[r2SCAN meta-GGA] BaGaAl in P3m1, trigonal, neutral Al vacancy, 54-atom cell: near-Fermi-level density of states (DOS, window half-width ≈ 0.4 eV) = 0.583 states/eV per atom
[optB88-vdW] ordered Hf2.5Zr0.5C2N in P3m1, trigonal, neutral C vacancy (site 3 of 4), 48-atom cell: near-Fermi-level density of states (DOS, window half-width ≈ 0.4 eV) = 0.211 states/eV per atom
[DFT (PBEsol)] rock-salt TiC in Fm-3m, Pd substituting for Ti, 1 in 16: near-Fermi-level density of states (DOS, window half-width ≈ 0.4 eV) = 0.169 states/eV per atom
[r2SCAN+SOC] Zr3O in P6322, hexagonal, Pb incorporated on the Zr sublattice, 1 in 18: near-Fermi-level density of states (DOS, window half-width ≈ 0.4 eV) = 0.631 states/eV per atom
[r2SCAN meta-GGA] Ta2Ru3Pd3 in Pmmm, Ag substituting for Pd (next to 2 Pd, 6 Ru and 4 Ta), 1 in 12: near-Fermi-level density of states (DOS, window half-width ≈ 0.4 eV) = 0.681 states/eV per atom
[OFR2] V5Rh4Pd in P4/mmm, tetragonal: near-Fermi-level density of states (DOS, window half-width ≈ 0.4 eV) = 1.059 states/eV per atom
[HSE06 hybrid DFT] Ag8CuIn5 in P3m1, trigonal, Pt incorporated on the Ag sublattice (site 2 of 8), 12.5% Pt: near-Fermi-level density of states (DOS, window half-width ≈ 0.4 eV) = 0.277 states/eV per atom
[vdW-DF2] BaCaBi in P4/nmm, tetragonal: near-Fermi-level density of states (DOS, window half-width ≈ 0.4 eV) = 1.186 states/eV per atom
[r2SCAN meta-GGA] CoNi3Al4 in Cmmm, orthorhombic, Zn incorporated on the Al sublattice, 4.17% Zn: near-Fermi-level density of states (DOS, window half-width ≈ 0.4 eV) = 0.373 states/eV per atom, spin polarisation in the vicinity of the Fermi level = -8.30 %, maximum local spin moment = 1.083 μ_B
[optB86b-vdW] MgPt3 in Cmmm, orthorhombic, Li incorporated on the Mg sublattice, 1 in 8: near-Fermi-level density of states (DOS, window half-width ≈ 0.4 eV) = 0.679 states/eV per atom
[BLYP] Pt6NbAl8 in P-31m, trigonal, far pair: near-Fermi-level density of states (DOS, window half-width ≈ 0.4 eV) = 0.378 states/eV per atom
[r2SCAN meta-GGA] Ti5IrGa2 in I4/mmm, tetragonal, Al incorporated on the Ga sublattice, 12.5% Al: near-Fermi-level density of states (DOS, window half-width ≈ 0.4 eV) = 0.774 states/eV per atom
[HSE06 hybrid DFT] ZrMoS2Te2 in P3m1, trigonal, Nb incorporated on the Mo sublattice, 1 in 4: near-Fermi-level density of states (DOS, window half-width ≈ 0.4 eV) = 0.205 states/eV per atom
[MVS] ordered In0.75Ga0.25P0.5Sb0.5 in R3m, rhombohedral: near-Fermi-level density of states (DOS, window half-width ≈ 0.4 eV) = 0.007 states/eV per atom
[r2SCAN+SOC] Hf8CN7 in P2/m, monoclinic: near-Fermi-level density of states (DOS, window half-width ≈ 0.4 eV) = 0.213 states/eV per atom
[DFT-LDA] CuInGe2O6 in R3, Pb substituting for Cu, 1 in 4: near-Fermi-level density of states (DOS, window half-width ≈ 0.4 eV) = 0.106 states/eV per atom
[DFT (PBEsol)] Pd4Pt2CoAl2 in Cm, monoclinic: near-Fermi-level density of states (DOS, window half-width ≈ 0.4 eV) = 0.769 states/eV per atom, spin polarisation in the vicinity of the Fermi level = -46.36 %, maximum local spin moment = 1.680 μ_B, ΔH_mix relative to Pd6CoAl2 (Fmmm) and Pt6CoAl2 (Fmmm) = -8.063 meV per atom
[HSE06 hybrid DFT] Fe3IrSi4 in R3, rhombohedral, neutral Si vacancy (next to 5 Fe, 2 Ir and 6 Si), 32-atom cell: near-Fermi-level density of states (DOS, window half-width ≈ 0.4 eV) = 0.167 states/eV per atom, spin polarisation in the vicinity of the Fermi level = 11.45 %, M_tot per cell = 20.01 μ_B, maximum local spin moment = 2.449 μ_B
[DFT (PBEsol)] titanium disilicide in C2/c, monoclinic, Mn incorporated on the Ti sublattice, 1 in 10: near-Fermi-level density of states (DOS, window half-width ≈ 0.4 eV) = 0.336 states/eV per atom, spin polarisation in the vicinity of the Fermi level = 1.96 %, M_tot per cell = 2.344 μ_B, maximum local spin moment = 1.976 μ_B
[DFT (PBEsol)] FePt2 in I41/amd: near-Fermi-level density of states (DOS, window half-width ≈ 0.4 eV) = 0.861 states/eV per atom, spin polarisation in the vicinity of the Fermi level = -27.52 %, maximum local spin moment = 3.033 μ_B
[HSE06 hybrid DFT] Mn2ZnC in P63/mmc: near-Fermi-level density of states (DOS, window half-width ≈ 0.4 eV) = 0.297 states/eV per atom, spin polarisation in the vicinity of the Fermi level = -16.23 %, maximum local spin moment = 2.998 μ_B
[r2SCAN meta-GGA] Au2In2SnBi in R3m, rhombohedral, neutral Bi-on-In antisite (4-fold site), 24-atom cell: near-Fermi-level density of states (DOS, window half-width ≈ 0.4 eV) = 0.384 states/eV per atom
[r2SCAN meta-GGA] AuAg8In3 in P3m1, trigonal, Ni incorporated on the Ag sublattice (site 7 of 8), 1 in 32: near-Fermi-level density of states (DOS, window half-width ≈ 0.4 eV) = 0.282 states/eV per atom
[HISS] Fe4Co6NiPd5 in P-1, triclinic: near-Fermi-level density of states (DOS, window half-width ≈ 0.4 eV) = 0.272 states/eV per atom, spin polarisation in the vicinity of the Fermi level = -18.24 %, maximum local spin moment = 3.279 μ_B